Formula  Space group  Theory  Magnetic moment per atom [μB/atom]
monoclinic Rb2SrPuBr8  P2/m  r2SCAN+rVV10  0.00